Computed values

[PBE] ordered ZnIn0.5AlGa0.5O4 (Cm, no. 8): volume per atom = 11.1 Å³/atom
[PBE] ordered Mg0.75Zn0.25Te (P63mc, no. 186): volume per atom = 33.2 Å³/atom
[PBEsol] osbornite (titanium nitride), P substitutional on N, 1 in every 16 substituted: density of electronic states g(E) within roughly 0.4 eV on either side of the Fermi level = 0.406 states/eV per atom
[r2SCAN] ordered Na0.75Li0.25AlO2 (C2, no. 5), neutral Na vacancy (site 2 of 2), calculated in a cell of 32 atoms: mean outward relaxation of the nearest neighbours around the defect = 0.077 Å, maximum host-atom displacement Δr_max = 0.256 Å
[optB86b-vdW] Sb2Se2Te, freestanding sheet: CBM depth below vacuum = 4.93 eV
[vdW-DF2] r-BN (R3m), sheet, 2 layers (remark: doubtful): CBM depth below vacuum = 1.46 eV; vs observed: BN (cubic, F-43m): electron affinity -0.3 eV
[PET-OMat-S (machine-learned potential)] Cu6PtNi (P-6m2, no. 187): enthalpy of formation = -0.04 eV atom⁻¹
[r2SCAN] PdAuSn2, (10-10)-cut slab, ≈15 Å thick, Sn → Bi substitution at the outermost Sn sites (remark: doubtful): density of electronic states g(E) within roughly 0.2 eV on either side of the Fermi level = 0.485 states/eV per atom